Formula, Space group, Case, Method, Remark, Result
Zn2GeTe4, I-42m, -, r²SCAN, -, formation energy -0.33 eV/atom
HfTi5Ga6, Immm, "Hf_Ga^{0} defect (next to 4 Ga, 2 Hf and 6 Ti), supercell size: 36 atoms, reference: pure elements", GGA-PBEsol, -, formation energy 1.61 eV
Ga3Al2N4P, Cm, "Mg substituting for Al (site 1 of 2), 1 in 6", TASK, doubtful, net spin moment of the cell 0.040 μB; largest spin moment on one atom 0.015 μB
Nb2CSe2, P-3m1, "ultrathin sheet, 1-layer-thick film", HSEsol, -, density of states within about 0.2 eV of the Fermi level 0.167 states/eV per atom
KRbGeI4, Cmcm, -, r²SCAN, -, volume 44.5 Å³/atom
CrAlF6, P-31c, "V_F^{0} defect, 48-atom simulation cell", optB88-vdW, -, net spin moment of the cell 19 μB; largest spin moment on one atom 3.595 μB
NbRhCu4, F-43m, "neutral Cu vacancy, 24-atom cell", r²SCAN, -, mean outward shift of the defect site's first shell of neighbours -0.142 Å; largest shift of a host atom 0.169 Å
Ag3CuZn12, P4/mmm, "Hg_Ag defect (site 2 of 2), 16.7% Hg substitution", r²SCAN, "doubtful: the k-mesh, or the interpolation on it, may be too coarse", lattice constant a 3.852 Å; lattice constant c 15.72 Å
YTaIr2Sb2, Pmn21, -, GGA-PBEsol, -, hole mass (harmonic mean over directions) 0.721 m_e; shear modulus (Hill average) 66.84 GPa; Young's modulus (Hill average) 174.3 GPa; Poisson's ratio (Hill average) 0.304; longitudinal speed of sound in a polycrystal 4.483 km/s
Mg2Ni10As3P, C2, -, GGA-PBEsol, -, formation energy -0.35 eV/atom
Pb3Cd2S5, C2/m, "In substituting for Pb (site 1 of 2), 1 in 9", PET-OMat-S (machine-learned potential), -, substitution energy 0.16 eV
In3NAsSb, Cm, "neutral In vacancy (site 1 of 3), 36-atom cell, from the pure elements", PET-MAD-S 1.6 (machine-learned potential), -, formation energy 1.62 eV
Y4Ga2Sn3Ge, Cm, -, GGA-PBEsol, -, density of states within about 0.4 eV of the Fermi level 0.509 states/eV per atom; shear modulus (Hill average) 33.67 GPa; Young's modulus (Hill average) 87.40 GPa; highest zone-centre vibration of the computed cell 205.6 cm⁻¹; energy of mixing from Y2GaGe2 and Y2GaSn2 in the Immm structure 17.81 meV/atom; Poisson's ratio (Hill average) 0.298
Cr4BC, I422, -, MN12-SX, -, density of states within about 0.4 eV of the Fermi level 0.427 states/eV per atom
SnHf2MoS8, C2/m, -, GGA-PBEsol, -, density of states within about 0.4 eV of the Fermi level 0.387 states/eV per atom
V2AlC MAX phase, P63/mmc, -, rev-vdW-DF2, -, density of states within about 0.4 eV of the Fermi level 0.556 states/eV per atom
Bi2Ti2O7, C2/m, -, HSE, -, volume 15.2 Å³/atom
(010)-oriented LiVTiSe4 surface, Cm, slab thickness = 8.7 Å, LDA, -, net magnetic moment 0.13 μB/atom
Fe3PdNi6, P21/m, -, GGA-PBEsol, without LO-TO splitting, highest zone-center phonon frequency 289 cm-1
Sc2InN3, I4/mmm, -, DD-r2SCANH, -, theoretical band gap 1.70 eV
Au4AgSn, C2/m, -, GGA-PBEsol, -, density of states within about 0.2 eV of the Fermi level 0.242 states/eV per atom
Ba4SiCl4, C2/m, "La_Ba defect (next to 4 Cl and 2 Si), 1 of 12 replaced", GGA-PBEsol, doubtful, substitution energy 0.26 eV
Sc2SbSe, Pmmn, -, LDA, -, density of states within about 0.2 eV of the Fermi level 0.505 states/eV per atom
chalcopyrite AgInS2, I-42d, "Ir substituting for In, 1 in 8", SevenNet-l3i5 (machine-learned potential), -, substitution energy 2.69 eV